Simulation summary

[r2SCAN] Ni8PdP2 [P-1, No. 2]: theoretical energy gap = 0.00 eV
[r2SCAN] Mg5Pd [P-62m, No. 189]: theoretical energy gap = 0.00 eV
[HSE06] Cs3NaV2Br9 [C2/m]: theoretical energy gap = 0.83 eV
[HSE06] CsAl(NH2)4 [P4/n, No. 85]: theoretical energy gap = 4.94 eV
[r2SCAN+rVV10] cesium tribromide [Pnma, No. 62]: theoretical energy gap = 2.42 eV
[HSE06] ordered LaSb0.2P0.8 [C2/m, No. 12]: theoretical energy gap = 0.00 eV
[HSE06] tin(II) sulfide [P4/m, No. 83]: theoretical energy gap = 1.19 eV; vs experiment: SnS (orthorhombic distorted rocksalt): band gap = 1.1 eV
[r2SCAN] Ti3Co2Au3 [P-62m, No. 189]: theoretical energy gap = 0.00 eV
[HSE06] Rb3PrNd2Te6 [C2/m] (remark: 4f levels left out): theoretical energy gap = 1.91 eV
[HSE06] YAg3F7 [Cm, No. 8]: theoretical energy gap = 0.00 eV
[r2SCAN] LaHfNi10 [Pmmm, No. 47]: theoretical energy gap = 0.00 eV
[HSE06] Ag2ZrTe3 [C2/m, No. 12]: theoretical energy gap = 0.89 eV